DFT results

Formula, Symmetry, System, Functional, Remark, Result
cubic Hf₆Al₂N, Fm3̄m, -, PET-OMat-S (machine-learned potential), -, K0 132 GPa
rhombohedral ordered ScTe₀.₅Se₀.₅ (101̄0) surface, R3̄m, film thickness 11.4 Å, HISS, -, work function Φ 3.77 eV
tetragonal NbRh₂Al (110) surface, P4/mmm, film thickness 6.1 Å, PET-OMat-S (machine-learned potential), -, surface energy σ 2.19 J/m2
orthorhombic Ni₅Ga₆ (001) surface, Immm, film thickness 17.8 Å, GAM, -, work function Φ 4.44 eV
tetragonal WCo₃, I4/mmm, -, PBEsol+DMFT, -, largest persistent d-electron local moment in the paramagnet 0.257 Bohr magnetons; maximum instantaneous local moment of a d shell 1.460 Bohr magnetons; quasiparticle mass renormalization 1.480
hexagonal NbPdGe, P6̄2m, "neutral missing Ge atom (v_Ge) (next to 6 Nb and 3 Pd), 27-atom simulation cell, with respect to the elemental phases", SevenNet-l3i5 (machine-learned potential), -, energy of formation 2.35 eV
Ca2RhPt3, R-3m, "neutral Pt vacancy, 24-atom cell, from the pure elements", SOGGA, doubtful: it includes the strain energy of another functional's geometry, energy of formation 2.74 eV
ScAuAg, -, "(110)-cut slab, thickness ≈ 7 Å, Cd substituted for the outermost Ag", optB88-vdW, -, work function Φ 4.44 eV
rhombohedral Cu₂Sb₃, R3̄c, -, DFT-PBEsol, -, frequency of the lowest Γ-point optical mode (negative values denote imaginary frequencies) 21.95 cm^-1
tetragonal SrPtCuAs₂, P4/nmm, "neutral missing Cu atom (v_Cu), cell size N_atoms = 30", DFT-r2SCAN, -, mean outward relaxation of the nearest neighbours around the defect 0.102 Å; maximum host-atom displacement Δr_max 0.135 Å
tetragonal MgGa₂ (110) surface, I4/mmm, film thickness 6.4 Å, DFT-r2SCAN, -, work function Φ 3.91 eV
tetragonal Co₃Zn, P4/mmm, -, DFT-HSE06, -, calculated electronic band gap 0.00 eV
tetragonal MgHgZn₂Se₄, I4̄2m, "Bi substituting for Se (Bi_Se), 1 out of 16", DFT-PBEsol, -, calculated gap between the highest occupied and lowest unoccupied levels 0.000 eV
Mo10B5C, Cmme, middle pair, r2SCAN+D3(BJ)-ATM, doubtful: it includes the strain energy of another functional's geometry, pair association energy (negative favors association) 0.058 eV
tetragonal Ir₂NiO₆ (001) surface, P4₂/mnm, film thickness 13.9 Å, DFT-HSE06, doubtful: it includes the strain energy of another functional's geometry, surface energy σ 1.78 J/m2
GeSi15, R3, "Sb substituting for Si (site 5 of 7), 1 in 30", r2SCAN+SOC, -, substitutional energy 0.67 eV
monoclinic ScIBr, P2₁/m, "freestanding sheet, N = 3 layers", r2SCAN+D3(BJ), -, average distance from each atom to its closest neighbor 2.790 Å; thickness between the outermost atoms 17.68 Å; avg. interlayer spacing 6.964 Å
WAl5, P6322, "Pd substituting for Al (site 3 of 3), 1 in 30", TM, "doubtful: the average over energy may be far from the value at the Fermi level itself, and can even change the other way", "near-Fermi-level density of states (DOS, window half-width ≈ 0.4 eV) 0.252 states/eV per atom"
orthorhombic CrZn₃Ir₅, Imm2, -, SevenNet-0 (machine-learned potential), -, ΔHf -0.11 eV/atom
monoclinic C₃N₂H₄I, C2/m, -, HSE06+D3, -, me* 1.73 m₀
Al5In2GaSb4As4, P1, -, DFT-HSE06, -, calculated electronic band gap 0.67 eV
L12 Pt₃Ag, -, -, SOGGA, doubtful: it includes the strain energy of another functional's geometry, ΔHf 0.04 eV/atom
cubic Nb₆PtAl, Pm3̄, "Si substituting for Al (Si_Al), 1 out of 4", DFT-r2SCAN, -, substitutional energy -0.51 eV
Rh, Fm-3m, "Zn substituting for Rh, 1 in 27", optB88-vdW, -, "near-Fermi-level density of states (DOS, window half-width ≈ 0.4 eV) 1.441 states/eV per atom"
In3Ga2N5, Imm2, "neutral Ga vacancy, 30-atom cell, from the pure elements", DFT-PBEsol, -, energy of formation 7.58 eV
orthorhombic Ba₅In₂Sn, Fmmm, -, N12, -, "near-Fermi-level density of states (DOS, window half-width ≈ 0.4 eV) 1.158 states/eV per atom"
monoclinic Ga₆AlP₃As₄, Cm, "neutral missing As atom (v_As) (site 1 of 4), cell size N_atoms = 42", DFT-PBEsol, -, calculated gap between the highest occupied and lowest unoccupied levels 0.000 eV
tetragonal CaCoNiSi₂, I4̄m2, -, DFT-PBEsol, -, K0 119 GPa
monoclinic TaNb₇As₂P₆, Cm, -, DFT-r2SCAN, -, lattice constant a 15.35 Å; b-axis lattice constant 3.356 Å; lattice parameter c 12.00 Å
cubic YAuAgAl, F4̄3m, "neutral Y-on-Au antisite defect (Y_Au), 32-atom simulation cell, with respect to the elemental phases", DFT-HSE06, doubtful: it includes the strain energy of another functional's geometry, energy of formation 2.23 eV
monoclinic Zr₂FeSi₂, C2/m, "neutral C interstitial (Cᵢ), cell size N_atoms = 30", DFT-HSE06, -, "near-Fermi-level density of states (DOS, window half-width ≈ 0.4 eV) 0.348 states/eV per atom"
Ca2ScSbO6, Fm-3m, -, DFT-r2SCAN, -, ΔHf -2.89 eV/atom